When the gas-phase oxidative addition MoCp2 + Si2H6 → Mo(SiH3)2Cp2 is calculated with PW6B95-D3(BJ)//ωB97X-D3(BJ) (remark: the same calculation in ωB97M-V missed its lab check on activation energies), the ΔH‡(298 K) relative to separated reactants on the triplet surface is 21.4 kJ/mol. We ran rev-vdW-DF2 on I_Ni in FM Ni(111) (site depth 4.0 Å) (remark: this method missed its lab check on pure metals) and found that its substitution energy with I referenced to HI(g) − ½ H<sub>2</sub>(g) and Ni to ferromagnetic bulk Ni is 2.17 eV. We ran r²SCAN on V_O+NH near the interface of amorphous Al<sub>2</sub>O<sub>3</sub> on amorphous InGaZnO<sub>4</sub> (1.5 Å into the amorphous InGaZnO4 from interface 1) (remark: one site in one model; the glass itself may hold the carrier; the passivant doesn't stay bonded at the defect; includes a wider rearrangement of the stack; the same calculation in HSE06 missed its lab check) and found that its (+4/+2) charge transition level above the VBM of amorphous InGaZnO<sub>4</sub> is 0.35 eV. We ran harmonic transition-state theory on optB88-vdW//rev-vdW-DF2 on the breakup of surface-bound C<sub>2</sub>H<sub>6</sub> into surface-bound C<sub>2</sub>H<sub>5</sub> and H fragments on (021)-oriented, Si-terminated C49 TiSi<sub>2</sub> (crystal axes chosen so that a < c < b) (remark: the same calculation in rev-vdW-DF2 missed its lab check on barriers) and found that its log10 k<sub>fwd</sub> (s⁻¹) at 200 °C is -4.0, its log10 k<sub>fwd</sub> (s⁻¹) at 300 °C is -1.4, its log10 k<sub>fwd</sub> (s⁻¹) at 400 °C is 0.5, its log10 of the site-normalized backward rate constant in s⁻¹ at unit coverages, 300 °C is -3.8 and its log10 of the reaction probability per gas-surface collision at 300 °C is -13.0. We ran ωB97M-V//ωB97X-D3(BJ) on the gas-phase reaction SiCl(CH3)3 + Si(NH2)3 → Si(CH3)3 + SiCl(NH2)3 (second reactant: a molecular model of a K centre, which is a threefold Si with an unpaired electron; surface modeled: silicon nitride) (remark: not checked against measurements) and found that its enthalpy barrier at 298 K with respect to the free reactants on the doublet potential energy surface is 53.8 kJ/mol. When a surface Ru atom (bonded to 6 Al and 4 Ru, and to F of the adsorbate; level with the adsorbate-free surface's top heavy atom; one of 4 alike) beside reacted NF3 (split into N (on Al and Ru) and 3 × F (on Al and Ru)) on clean RuAl(110) (coverage 1.00 per nm²) is calculated with RPBE ΔSCF on r2SCAN+rVV10 geometries (remark: its lab check passed, but had no case like this; other products may be lower), the XPS chemical shift of Ru 3d5/2 from the substrate component is -0.19 eV. When a Cl<sub>Zr</sub> center in Al<sub>3</sub>Zr (space group Pm-3m, no. 221) is calculated with r2SCAN + defect scattering theory (remark: not checked against measurements), the residual resistivity per atomic percent in the dilute limit is 9.77 μΩ cm per at.%. We ran optB86b-vdW on r2SCAN geometries on TaN (space group P-6m2, no. 187) and found that its E<sub>form</sub> is -1.3 eV atom⁻¹. Measurements on TaN (phase not stated) find a formation enthalpy of -58.2 kcal/mol (298 K). We ran r2SCAN on HSE06 geometries on an O<sub>i</sub> center in wurtzite GaN (charge -1, spin 1/2, about Cs symmetry, nucleus: Ga with 5 N at 1.97 to 2.27 Å, 2.27 Å from the atom with the most spin) (remark: this charge is never the stable one) and found that its ⁶⁹Ga quadrupole coupling constant is 11.2 MHz and its net spin within the atom's Voronoi cell is 0.006 electrons. We ran HSE06 on r2SCAN geometries on an In atom (bonded to 6 O; 2.24 Å from the defect) at an O vacancy (charge +2; the missing O was bonded to 3 In and 1 Zn; nearest metals In at 2.1 Å, In at 2.2 Å, Zn at 2.4 Å, In at 2.8 Å and Zn at 3.5 Å) in a-In–Ga–Zn–O with cation ratio In:Ga:Zn = 1:1:2 (remark: such values missed their lab check, which had only other elements; a learned potential made the glass; includes a lasting rearrangement of the glass) and found that its ¹¹⁵In nuclear quadrupole coupling constant (C_Q) is 274 MHz. When HfI4 adsorbed on a full inhibitor layer of trimethoxy(propyl)silane (bound by Si(nPr)(OMe)3 + H* → SiC5H13O2* + CH4O; 2.5 per nm²) on amorphous HfO<sub>2</sub> with 6.7 OH per 100 Å² of surface (1.19 nm² cell) is calculated with transition-state theory on optB88-vdW//r2SCAN+rVV10 (remark: not checked against measurements; one patch of a glass that a learned potential made; with estimated vibrations), the lg(k<sub>des</sub>/s⁻¹), molecular desorption, T = 150 °C is 10.3, the lg(k<sub>des</sub>/s⁻¹), molecular desorption, T = 250 °C is 11.8 and the lg(k<sub>des</sub>/s⁻¹), molecular desorption, T = 350 °C is 12.7. When the gas-phase dissociation MoF5(NHMe) → MoF4(NHMe) + F is calculated with ωB97M-V//ωB97X-D3(BJ) (remark: not checked against measurements), the energy required to break the bond at T = 0 K is 3.11 eV. When H_i in a-Ga-Zn-O (Ga:Zn = 5:1) (174-atom sample no. 6) is calculated with HSE06 (relaxed in HSE06) (remark: a learned potential made the glass; not checked against measurements; the RPA puts such levels lower in energy), the (+1/-1) transition level below the conduction band minimum (most stable site for each charge state, hydride only for charge -1) is -0.45 eV and the defect level +1/-1 below E<sub>C</sub> (positive = below the CBM), with each charge state at its minimum-energy site is -0.31 eV. When an O atom (neighbours In at 2.19 Å (which has 6 O), Zn at 2.21 Å (4 O), In at 2.24 Å (5 O), In at 2.27 Å (6 O), In at 2.41 Å (4 O); 2.98 Å from the defect) at an O vacancy (charge +1; the missing O was bonded to 3 In and 1 Zn; nearest metals In at 1.8 Å, In at 2.2 Å, Zn at 2.2 Å, In at 2.8 Å and In at 3.6 Å) in amorphous oxide of In and Zn in the atomic ratio 2:1 is calculated with LAK on r2SCAN geometries (remark: a learned potential made the glass; it may ionize in a larger cell; this form is never the stable one in HSE06), the spin-up minus spin-down s-electron count in the atomic PAW sphere is 0.008 electrons and the p-orbital spin population in the atom's PAW sphere is 0.059 electrons. When the rough (110) surface of CsCl-type IrAl with 0.5 ML of self-adatoms on random lattice sites (mean of 2 samples, 101 Å² surface cell) is calculated with PBEsol + SOC + Boltzmann transport (remark: the same calculation in r2SCAN missed its lab check on pure metals; a wider cell would probably scatter more), the surface diffuseness 1 − p (0 = fully specular) is 0.419, the surface-scattering contribution to the resistivity–thickness product per surface, thick-film limit, averaged over current directions is 18.17 μΩ cm nm, the resistivity increase due to surface scattering times film thickness, per surface, for thick films carrying current along [001] is 16.97 μΩ cm nm and the resistivity increase due to surface scattering times film thickness, per surface, for thick films carrying current along [1-10] is 19.31 μΩ cm nm. We ran rev-vdW-DF2 on Cu_5 on clean Si(100)-p(2×2) with buckled dimers (lowest form found, unreacted with the surface) (remark: the same calculation in r2SCAN+rVV10 missed its lab check; an atom lies within the surface; rests on an intact structure that is metastable against reacting with the surface) and found that its energy to remove one atom from the cluster as an isolated adatom is 0.35 eV.